crystal  theory  formation energy relative to the atom in crystalline Si [eV]
Ar migration along the Si⁰–Si³⁺–O path at a thick Si(001)/SiO2 interface (model F, entry 7, Si–Si bond length 2.35 Å, Si–O–Si bond angle 131°)  HSE06 (VASP, on relaxed structures)  -5.88
F hopping along Si³⁺-O-Si³⁺ at a Si(110)/SiO2 interface, model D (across 13: Si-O-Si 137°)  HSE06 (VASP, on a learned potential's structure, mesh: 2)  -2.16